According to HSE, La-site Cu in hexagonal La2O3 in #164 (charge +2, spin 1, about C1 symmetry, nucleus: O with 3 La at 2.28 to 2.36 Å, 3.23 Å from the atom with the most spin) (remark: a lower, rearranged state exists) has a net p-electron spin within the atom's projector augmented-wave sphere of 0.045 electrons.
According to r²SCAN with a full core hole, an O atom (neighbours Zn at 2.05 Å (which has 4 O), In at 2.21 Å (5 O), In at 2.22 Å (5 O), In at 2.27 Å (5 O); 1.64 Å from the defect) at an O vacancy (charge +2; the missing O was bonded to 2 In and 1 Zn; nearest metals Zn at 1.9 Å, In at 2.2 Å, In at 2.3 Å, In at 3.2 Å and In at 3.5 Å) in amorphous In-Ga-Zn-O (In:Ga:Zn = 10:1:1) (convolved with a 1 eV broadening function, energies calibrated on the observed peak of ZnO) (remark: not checked against measurements; a learned potential made the glass) has an O K-edge XANES peak height (absolute cross section, peak 1 of 2) of 1.21 Mb and an O K-edge XAS peak cross-section (peak 2 of 2) of 0.78 Mb.
According to LC-ωPBE-D3(BJ)/SMD//B3LYP-D4, the aqueous cleavage of the Si-Ge bond of Si(OH)2-Ge on an edge of a ten-atom cage cut from silicon and capped with H, as on a (100) face, with Si elsewhere (a cluster model of SiGe) by OH⁻ (explicit solvation by 3 further H2O, 1 mol dm⁻³ etchant, by an associative mechanism) (remark: this method missed its lab check; the change with temperature is unreliable; ωB97M-V's barriers for Ge and SiGe are far above those from measured etch rates) has a per-bond log10 TST rate (rate in s⁻¹) for 1 M etchant at T = 80 °C of 2.8.
According to r²SCAN+rVV10, wurtzite AlN co-doped with Zn (16.7% of cation sites) and Ti (16.7% of cation sites) ((0001) film with ε_xx = ε_yy = +2% in the film plane, one Al32Zn8Ti8N48 SQS supercell, all dipoles reversed together via the layered hexagonal structure) (remark: not checked against measurements) has a polarisation switching barrier of 199.2 meV per formula unit, an energy of the polarization-reversed state with respect to the starting state, for a fixed dopant arrangement of -2.5 meV per formula unit and a P_sp (half the switching charge along c) of 118.5 μC/cm2.
According to RPBE//rev-vdW-DF2, iodine transfer from cyclo[CH(SiI)CHCHCHCH]* to the mixed Mo–Si-terminated tetragonal MoSi2(110) surface, giving cyclo[CH(Si)CHCHCHCH]* + I* (remark: not checked against measurements) has a ΔE_rxn (species adsorbed separately) of -0.18 eV.
At the rev-vdW-DF2 level, MoO2I2 adsorbed on Mo(321) precovered with 10.8 O per nm² (1.11 nm² cell) (remark: this method missed its lab check on clean surfaces; the layer rearranges into a higher form than its reference, and a lower one may exist; it may split as it lands) shows an E_ad (negative = bound) of -3.54 eV and a ΔE_ads relative to the clean surface (positive = weaker adsorption) of 3.53 eV.
According to optB88-vdW//rev-vdW-DF2, the reaction W(CH3)6(g) + 12 N2O(g) → W(s) + 6 CO2(g) + 9 H2(g) + 12 N2(g) (remark: this method missed its lab check, putting depositions too far uphill) has a reaction energy (electronic) of -28.74 eV, a ΔG_rxn (200 °C, each gas at 1 bar) of -39.38 eV, a ΔG_rxn (300 °C, each gas at 1 bar) of -41.18 eV and a ΔG_rxn (400 °C, each gas at 1 bar) of -43.02 eV.
At the HSE06 on r²SCAN geometries level, an O atom (bonded to 2 Ga and 1 Zn; 3.60 Å from the defect) at interstitial H (charge -1; as a hydroxyl; nearest metals Zn at 2.5 Å, Zn at 2.5 Å, In at 2.7 Å, Ga at 2.7 Å and Zn at 3.2 Å) in amorphous In-Ga-Zn-O (In:Ga:Zn = 2:1:3) (remark: such values missed their lab check; a learned potential made the glass; it may ionize in a larger cell; metals trap two of the electrons, and in HSE06 such forms are almost never as stable as charge +1) shows a C_Q(¹⁷O) of 5.96 MHz.
At the DD-r²SCAN level, Al-site Ga paired with O-site C in α-Al2O3 (ground-state configuration in each charge state) (remark: not checked against measurements) shows a relaxation volume of the defect with charge -2, electron chemical potential at the VBM of 14.5 Å³, a relaxation volume (charge state -2, electron reservoir at the CBM) of -1.6 Å³, a strain derivative of the defect formation energy, dE_f/dε, for biaxial tension in the (001) plane, q = -2, E_F at the VBM of -562 meV/%, a strain sensitivity of the defect formation energy under [100] uniaxial tensile stress, signed minimum over orientations (q = -2, Fermi level at VBM) of -217 meV/% and a max ∂E_form/∂ε for [100] uniaxial stress, tension positive, maximum taken over orientations, charge state q = -2, ε_F = VBM of -177 meV/%.
According to HSE06 ΔSCF on r²SCAN+rVV10 geometries, a C atom (in C2H5Zn; bonded to 3 H and C) of the adsorbed product of the step ZnEt2 → ZnEt* + Et* on clean InP(110) surface (surface concentration Γ = 0.68 nm⁻²) (remark: not checked against measurements; the product may have lower forms) has a ΔBE(C 1s) relative to the C bonded to 3 H and C in gaseous diethylzinc of -0.76 eV.
At the HSE level, the Ge dangling bond backed by Si_2Ge, with added F, in the interface region of SiO2 on a strain-relaxed Si0.5Ge0.5(001) substrate (Si0.5Ge0.5 side of interface 1, d = 0.9 Å) (remark: one site in one model; one charge is only metastable; a lower structure may be missing; the passivant doesn't stay bonded at the defect; the defect moves or rebonds away from this site; this method missed its lab check) shows a 0/-1 CTL relative to the Si0.5Ge0.5 VBM of 1.55 eV, a 0/-2 CTL relative to the Si0.5Ge0.5 VBM of 1.36 eV and a -1/-2 CTL relative to the Si0.5Ge0.5 VBM of 1.17 eV.
At the rev-vdW-DF2 level, Mg_1 on bare monoclinic HfO2(-111) (no reaction with the surface) (remark: the same calculation in r2SCAN+rVV10 missed its lab check; rests on an intact structure that is metastable against reacting with the surface) shows an E_b = E_slab + E_atom − E_slab+atom of 0.77 eV.